- Co5Fe3C in No. 160: r2SCAN formation energy per atom 0.14 eV/atom
- NaVP2S6 in Fdd2: r2SCAN maximum local moment m_max 1.71 μB, magnetization 0.10 T, E(lowest non-FM order) − E(FM) 1 meV per magnetic atom
- UOs2Ga2 in Fddd: PBE V/N 18.7 Å^3/atom
- Pt2NiFe in No. 139: r2SCAN self-consistent r2SCAN anisotropy field 6.5 T, κ (magnetic hardness, r2SCAN, self-consistent) 1.75, (BH)max upper limit (r2SCAN, self-consistent) 224 kJ/m³, magnetisation μ_0M computed with the r²SCAN functional 1.06 T
- NiBr2 in No. 141: PBEsol frontier d-electron bandwidth W 2.28 eV, dominant hopping parameter t for the frontier d bands 0.396 eV, electronic dimensionality from the connectivity of the dominant hopping integrals 2, variation in orbital energy among the frontier d orbitals 0.94 eV
- Nb4GdC5 in No. 166: r2SCAN shear modulus G 183 GPa, Young's modulus E 446 GPa
- MoZnN2 in No. 194: r2SCAN theoretical density 7.96 g/cm³, cohesive energy per atom 4.58 eV/atom
- olivine-type CoLiAsO4: r2SCAN+U calculated E_gap 2.99 eV
- H2TeO4 in No. 7: r2SCAN+rVV10 formation energy per atom -1.04 eV/atom
- Ti2AgS4 in No. 15: r2SCAN formation energy per atom -1.27 eV/atom
- NaAlGeO4 in Cmc21: r2SCAN magnetization M 0.00 μB per atom
- Na2ZrTe3 in C2/m: PBE theoretical density 4.71 g/cm³, ΔE vs. competing phases -18 meV per atom, cohesive energy per atom 3.54 eV/atom
- NiThBN in No. 129: r2SCAN theoretical density 10.38 g/cm³, ΔE vs. competing phases -7 meV per atom, cohesive energy per atom 6.49 eV/atom, D(EF) 0.46 per eV per atom
- Fe2BaN2 in No. 72: r2SCAN theoretical density 5.15 g/cm³, cohesive energy per atom 4.63 eV/atom
- TlYC2N4 in No. 164: HSE06 calculated E_gap 3.09 eV
- Ta5Hf4C5N4 in No. 139: r2SCAN formation energy per atom -1.20 eV/atom